Relaxed structures from a DFT study of Ti substituting for Si at the coincidence interface of tetragonal MoSi2(110) with β-Si3N4(0001)

They can include metastable forms and reference structures, such as a clean host or a free molecule. Learned potentials proposed many of the starting structures, and made any amorphous part.

A slab (Mo18N32Si59Ti), relaxed in r2SCAN with the first 23 atoms held:
110
Lattice="6.7653 3.9183 0 -6.7868 3.9183 0 0 0 36.77" pbc="T T F"
N -0.237 2.461 15.292
N -4.623 2.764 15.269
Si 3.913 4.116 15.349
N -2.154 6.42 15.278
Si 1.504 2.248 15.356
Si 1.093 5.274 15.412
N 2.167 3.876 15.477
N 2.047 1.276 16.677
Si -4.085 3.576 16.692
N 4.467 5.071 16.654
Si -1.153 2.476 16.771
N -2.33 3.887 16.775
N 0.05 5.395 16.824
Si -1.728 5.633 16.766
Si 1.743 1.267 18.424
Si 4.189 4.919 18.395
Si -0.14 4.968 18.615
Si -2.494 3.752 18.793
Mo 1.912 6.416 18.927
Mo -0.333 2.449 19.139
Si 2.005 3.74 19.099
Si 6.443 3.812 19.066
Mo -2.563 6.351 19.054
N 2.881 4.344 6.049
Ti 1.198 3.852 6.464
Si 0.252 6.182 6.539
Si 1.196 1.4 6.679
N -0.253 2.298 6.818
N -5.381 3.554 6.792
Si 4.263 4.004 6.826
N -1.524 6.56 6.765
N -2.413 3.861 7.965
Si -1.296 2.465 8.132
Si -4.192 3.768 8.122
N 0.141 5.18 8.103
Si -1.64 5.442 8.134
N 2.089 1.497 8.237
N 4.511 4.93 8.234
N -4.638 2.843 9.534
N 2.194 3.904 9.497
Si 1.134 5.306 9.549
Si 1.455 2.298 9.596
N -0.31 2.488 9.601
Si 3.959 4.053 9.611
N -2.103 6.344 9.567
N 1.932 1.403 11.023
Si -1.3 2.451 11.028
Si -4.125 3.702 10.995
N -2.361 3.873 10.984
N 4.449 4.909 11.032
N 0.144 5.316 11.004
Si -1.623 5.484 11.016
N -4.628 2.841 12.425
N -2.104 6.363 12.441
Si 1.453 2.254 12.472
N -0.31 2.437 12.458
N 2.175 3.874 12.466
Si 3.94 4.06 12.472
Si 1.121 5.304 12.472
N 1.958 1.384 13.889
Si -1.291 2.45 13.906
Si -4.113 3.679 13.875
N -2.35 3.877 13.923
N 4.434 4.933 13.883
N 0.128 5.309 13.918
Si -1.634 5.503 13.896
Si -3.727 3.095 21.126
Si 3.07 1.778 21.213
Si 5.298 3.091 21.209
Si 0.799 5.723 21.203
Mo 0.809 0.475 21.287
Si -1.466 1.789 21.256
Si 0.806 3.096 21.256
Mo -1.459 4.401 21.27
Mo 3.049 4.417 21.292
Si 1.936 1.137 23.501
Mo -0.326 2.441 23.523
Mo 4.191 2.447 23.517
Si -2.576 3.758 23.459
Si 1.942 3.76 23.473
Si 6.46 3.755 23.471
Si -0.342 5.052 23.482
Si 4.181 5.057 23.513
Mo 1.928 6.366 23.508
Si -3.717 3.1 25.747
Mo -1.46 4.411 25.749
Mo 0.815 0.481 25.753
Si -1.443 1.797 25.78
Si 3.071 1.796 25.766
Si 0.8 3.097 25.754
Si 5.321 3.093 25.755
Mo 3.053 4.401 25.761
Si 0.803 5.713 25.758
Mo -0.353 2.429 27.953
Si 1.924 3.748 28.05
Si -2.566 3.754 28.043
Si 6.46 3.768 28.044
Si 4.155 5.04 28.036
Mo -2.574 6.351 27.997
Mo 1.922 6.387 27.994
Si 1.922 1.171 28.057
Si -0.312 5.027 28.055
Mo 0.836 0.56 30.195
Si -1.492 1.77 30.214
Mo -1.382 4.391 30.197
Mo 3.009 4.378 30.184
Si -3.715 3.091 30.253
Si 5.314 3.103 30.254
Si -3.607 5.66 30.288
Si 0.808 5.836 30.283
